DFT results

When Al2 Hf2 Ir2 Mg1 Mn1 [P-4m2] is calculated with r²SCAN, the computed band gap with spin-orbit coupling is 0.00 eV.
We ran r²SCAN on 15R-ZnS and found that its gap slope with pressure is 59.0 meV/GPa, its computed gap slope with log volume is -4.62 eV, its computed least direct gap slope with log volume is -4.62 eV and its hydrostatic bulk modulus is 78.4 GPa. As measured, ZnS (phase not stated) has a pressure slope of the gap of 57 meV/GPa and a bulk modulus of 76.9 GPa.
We ran r²SCAN on ordered Sr0.5Ca0.5Ag [P4/mmm] and found that its colour CIELAB (L*) is 77, its colour CIELAB (a*) is -5, its colour CIELAB (b*) is 1 and its colour CIELAB (C*) is 5.
When Ba3Pt7Ag2 [R-3m] is calculated with r²SCAN, the mean Bader basin volume (Ba) is 22.4 Å³, the mean Bader basin volume (Pt) is 21.1 Å³ and the mean Bader basin volume (Ag) is 17.1 Å³.
We ran r²SCAN on MgPd3Au2 [P-62m] and found that its interband ε2 (0.5 eV) is 46, its interband ε2 (0.75 eV) is 43, its interband ε2 (1 eV) is 31, its interband ε2 (1.25 eV) is 22, its interband ε2 (1.5 eV) is 19 and its interband ε2 (2 eV) is 16.
When Hf2MoB6 [P6/mmm] is calculated with r²SCAN, the electrons per atom (filled shells, Hf 5d) is 3.0, the band centre from the Fermi level (filled shells, Hf 5d) is -4.67 eV, the electrons per atom (filled shells, Mo 4d) is 5.0, the band centre from the Fermi level (filled shells, Mo 4d) is -3.76 eV, the electrons per atom (filled shells, B 2p) is 2.5 and the band centre from the Fermi level (filled shells, B 2p) is -5.80 eV.
When VRh3Ga2 [P4/mmm] is calculated with r²SCAN, the electrons per atom (filled shells, Ga 4p) is 2.1 and the band centre from the Fermi level (filled shells, Ga 4p) is -4.64 eV.
We ran r²SCAN+rVV10 shifted to the HSE06 gap on In1 Sc1 Te3 Zn1 [Cmcm] and found that its computed onset above band gap is 0.45 eV, its onset of direct absorption at 10 per μm is 2.12 eV, its direct absorption at 589 nm is 9.4 per μm and its efficiency of an ideal solar cell 0.5 μm thick by direct absorption is 21.4 %.
When Co2 Sc4 Sn5 [P2/m] is calculated with r²SCAN, the electrons per atom (filled shells, Sn 5p) is 2.8 and the band centre from the Fermi level (filled shells, Sn 5p) is -3.18 eV.
We ran r²SCAN on La1 Ni2 Sn1 [Pnma] and found that its volume is 19.6 Å³/atom.
When La1 Pd2 Sn2 [I4/mmm] is calculated with r²SCAN, the nearest neighbours (Pd–Sn) is 2.65 Å and the nearest neighbours (La–Pd) is 3.54 Å.
When ordered Hf0.25Ti0.75Si [Pm] is calculated with HSE, the computed band gap is 0.00 eV.
When O10 Pa1 Pu4 [I4/m] is calculated with r²SCAN+U, the resistivity times mean free path along worst axis is 93.7 ×10⁻¹⁶ Ω m² and the spin polarisation of current is 100 %.
When ZrGeSe3S [Cmc21] is calculated with HSE, the computed least direct gap is 1.34 eV and the computed band gap with spin-orbit coupling is 1.25 eV.
When TaNb2Ga [P4/mmm] is calculated with r²SCAN, the permittivity at 633 nm (ε1) is -3.2 and the permittivity at 633 nm (ε2) is 29.
When ErCuIn [P-62m] is calculated with r²SCAN, the absorption of a small sphere in water (400 to 700 nm) is 17 μm²/μm³ and the absorption of a small sphere in water (700 to 1350 nm) is 4.8 μm²/μm³.
We ran r²SCAN+U on Ni2 O6 Sr1 Te1 [R3] and found that its electron effective mass is 0.39 m_e.
We ran r²SCAN on Mg3RhSn3 [P63/mmc] and found that its nearest neighbours (Rh–Sn) is 2.75 Å and its nearest neighbours (Mg–Rh) is 2.78 Å.
We ran r²SCAN+rVV10 on Au1 Rb1 Te3 U1 [Cmcm] and found that its band centre from the valence band top (filled shells, U 5f) is -0.60 eV, its electrons per atom (filled shells, Te 5s) is 1.7, its band centre from the valence band top (filled shells, Te 5s) is -10.84 eV, its electrons per atom (filled shells, Te 5p) is 4.5 and its band centre from the valence band top (filled shells, Te 5p) is -2.28 eV.
When Rb2BaNp2O7 [I4/mmm] is calculated with HSE, the computed least direct gap is 3.00 eV.
We ran r²SCAN+rVV10 on Mg1 Rb1 S3 Sb1 [P2_1/m] and found that its nearest neighbours (Mg–S) is 2.42 Å, its nearest neighbours (Sb–S) is 2.44 Å and its nearest neighbours (Rb–S) is 3.33 Å.
We ran r²SCAN on Ni9 Ta1 Ti2 [P4/mmm] and found that its formation energy is -0.35 eV/atom.
We ran r²SCAN on Cu3(PF6)F6 [Im-3m] and found that its nearest neighbours (P–F) is 1.61 Å and its nearest neighbours (Cu–F) is 1.88 Å.
When Ag2 Ba2 La1 O8 Ta1 [P4/mmm] is calculated with r²SCAN, the plasma frequency is 3.20 eV, the rms Fermi velocity is 7.35 ×10⁵ m/s, the resistivity times mean free path is 38.3 ×10⁻¹⁶ Ω m², the lowest plasma frequency is 0.48 eV, the highest plasma frequency is 3.91 eV and the resistivity times mean free path along best axis is 26.0 ×10⁻¹⁶ Ω m².